DFT results

[r2SCAN+rVV10] BrF2GeK (P2_1/m): a-axis electron effective mass = 0.34 m_0, conduction-band effective mass along b = 4.2 m_0
[r2SCAN meta-GGA] AlIn2Zr (I-4m2): Zr 4d partial density of states at the Fermi level per eV per Zr atom = 0.81, In 5s partial density of states at the Fermi level per eV per In atom = 0.020, In 5p partial density of states at the Fermi level per eV per In atom = 0.13, Al 3p partial density of states at the Fermi level per eV per Al atom = 0.16